DFT results

InGaZnO4 quenched into the amorphous state at 270 K ps⁻¹, Ga atom (bonded to 4 O; 3.91 Å from the defect) at an O vacancy (charge 0; the missing O was bonded to 2 In and 1 Ga; nearest metals In at 1.0 Å, In at 2.2 Å, Ga at 2.9 Å, Ga at 3.4 Å and Zn at 3.7 Å); DFT (r2SCAN) (remark: such values missed their lab check; a learned potential made the glass; the structure isn't a minimum in HSE06); C_Q (e²qQ/h) of ⁷¹Ga 24.1 MHz; η (EFG) 0.48